Crystal, Space group, System, measured, Theory, Result
In6Ti2O13, "R-3, rhombohedral", -, -, Boltzmann equation in r2SCAN, "Wigner coherence term as a fraction of the total lattice thermal conductivity at 300 K (r2SCAN, Boltzmann transport) 9.53 %; max/min LTC anisotropy at 300 K (DFT-r2SCAN + BTE) 1.02; lattice contribution to the thermal conductivity along the least conducting axis at 300 K, calculated by solving the BTE with the r²SCAN functional 4.66 W/mK; r2SCAN Boltzmann-equation mean phonon linewidth relative to frequency at 300 K 2.26 %; average lattice thermal conductivity at 300 K (r2SCAN) 4.71 W/mK"
NbSbO5, "C2/c, monoclinic", -, -, DFT (r2SCAN), heat of formation -2.2 eV/atom
Ti3MnCo4, R-3m, -, -, DFT (r2SCAN), G 98 GPa; elastic modulus (E) 245 GPa
Ta3GeC, "Cmcm, orthorhombic", -, -, DFT (r2SCAN), heat of formation -0.6 eV/atom
ordered Sr0.5Ca0.5P, "P-62m, hexagonal", -, -, DFT (r2SCAN), electronic part of the relative permittivity at the r²SCAN level 6.85
ScIr3B, "Pm-3m, cubic", (111) surface plane, -, DFT (r2SCAN), work function 5.1 eV
CaGaP, "Cmcm, orthorhombic", temperature: 300, -, Boltzmann equation in r2SCAN, "mean fractional phonon linewidth ⟨Γ/ω⟩ at T = 300 K from r²SCAN 1.2 %; Wigner coherence term as a fraction of the total lattice thermal conductivity at 300 K (r2SCAN, Boltzmann transport) 1.69 %"
hexagonal germanium dioxide, -, -, "band gap 6.6 eV (hexagonal, quartz type)", hybrid DFT (HSE06), calculated energy band gap 5.5 eV